1. Si at the Σ3 (110) twist grain boundary in bcc W, one solute atom per 0.85 nm²: RPBE (remark: the same calculation in r2SCAN missed its lab check) segregation energy from a substitutional site in bulk W (negative if bound) (most stable site) -0.31 eV